Within MACE-MPA-0 (machine-learned potential), C₆Nb₂Ta₃Ti [P3m1, No. 156] is found to have a formation energy of -0.7 eV/atom.

Within r²SCAN+rVV10, Au₅Pd [P4/mmm, No. 123] is found to have a formation energy of 0.0 eV/atom.

Within r2SCAN meta-GGA, PdPtAg10 [C2/m] is found to have a formation energy of 0.0 eV/atom.

Al₃CuTi₂ [R3̄m, No. 166] was studied in r²SCAN+D3(BJ), where its formation energy equals -0.5 eV/atom.

Within DFT (PBEsol), HgInI [F-43m] is found to have a formation energy of -0.3 eV/atom.

Cs₅CuSb₂ [R3̄m, No. 166] was studied in r2SCAN meta-GGA, where its formation energy equals -0.5 eV/atom.

Ba₂GaSn [Amm2, No. 38] was studied in HSE06 hybrid DFT (remark: doubtful: it includes the strain energy of another functional's geometry), where its formation energy equals -0.6 eV/atom.

Within HSE06 hybrid DFT, AsGa₃P₃Sb [R3m, No. 160] is found to have a formation energy of -0.2 eV/atom.